Calculations on HgSbF3 [R3m] with optB86b-vdW yield a magnetic moment of 0.0 μB/atom.

With r²SCAN+rVV10, we obtain for HfBa2Te2Se2 [I4/mmm] a magnetic moment of 0.0 μB/atom.

Calculations on RbGeCl3 [P2_13] with r²SCAN yield a magnetic moment of 0.0 μB/atom.

With r²SCAN+D4, we obtain for NbCuOCl4 [C2] a magnetic moment of 0.0 μB/atom.

With r²SCAN+rVV10, we obtain for BeHI [P2_1/c] a magnetic moment of 0.0 μB/atom.

With r²SCAN, we obtain for PtNa2H4 [I4/mmm] a magnetic moment of 0.0 μB/atom.

Calculations on CaNaSb [P4/nmm] with r²SCAN+rVV10 yield a magnetic moment of 0.0 μB/atom.

With r²SCAN, we obtain for MgMnSeS [Pna21] a magnetic moment of 0.0 μB/atom.

Calculations on Cu3BaLi6 [P6/mmm] with r²SCAN yield a magnetic moment of 0.0 μB/atom.

Calculations on Mg2CaP2 [P-3m1] with r²SCAN yield a magnetic moment of 0.0 μB/atom.

With r²SCAN+rVV10, we obtain for Na4PtH4 [I4/m] a magnetic moment of 0.1 μB/atom.

With r²SCAN, we obtain for Pt2PaB2C [I4/mmm] a magnetic moment of 0.0 μB/atom.

Calculations on LuOI [P4/nmm] with HSE06+D3 yield a magnetic moment of 0.0 μB/atom.

With r²SCAN, we obtain for Bi5Y3O12 [I-43m] a magnetic moment of 0.0 μB/atom.

With r²SCAN+D4, we obtain for γ-CuI a magnetic moment of 0.0 μB/atom.

Calculations on Bi4Ba3RbO12 [Im-3m] with r²SCAN yield a magnetic moment of 0.0 μB/atom.

With r²SCAN, we obtain for Sn2K2Ge2O7 [P-3m1] a magnetic moment of 0.0 μB/atom.

Calculations on CuPt-type In0.5Ga0.5As with r²SCAN yield a magnetic moment of 0.0 μB/atom.

Calculations on BiHo2TbO3 [C2/m] with r²SCAN (remark: 4f moments left out) yield a magnetic moment of 0.0 μB/atom.

With r²SCAN, we obtain for Ni2RuBe2 [I4/mmm] (remark: the magnetic order is undecided) a magnetic moment of 0.3 μB/atom.

With GGA-PBEsol, we obtain for NiThGeSi [Cmcm] a magnetic moment of 0.0 μB/atom.

Calculations on WB2Se3S [P3m1] with r²SCAN+rVV10 yield a magnetic moment of 0.0 μB/atom.

Calculations on VBO4 [I-4] with r²SCAN+rVV10 yield a magnetic moment of 0.0 μB/atom.

Calculations on BiKCs2 [P6_3/mmc] with r²SCAN yield a magnetic moment of 0.0 μB/atom.

Calculations on Bi2Sn2Sr [P-3m1] with r²SCAN yield a magnetic moment of 0.0 μB/atom.

Calculations on WMgLaNaO6 [R3] with r²SCAN yield a magnetic moment of 0.0 μB/atom.

Calculations on Li3MoF6 [R3] with r²SCAN+U (remark: the magnetic order is undecided) yield a magnetic moment of 0.3 μB/atom.

With rev-vdW-DF2, we obtain for PI3 [P6_3cm] a magnetic moment of 0.0 μB/atom.

With r²SCAN+rVV10, we obtain for ScS2CN [Pmmn] a magnetic moment of 0.0 μB/atom.

With r²SCAN, we obtain for AlGaLaH [P3m1] a magnetic moment of 0.0 μB/atom.

With r²SCAN+rVV10, we obtain for NaTlSb2S4 [C2] a magnetic moment of 0.0 μB/atom.

With r²SCAN+rVV10, we obtain for SeI3Br2 [Pmm2] a magnetic moment of 0.0 μB/atom.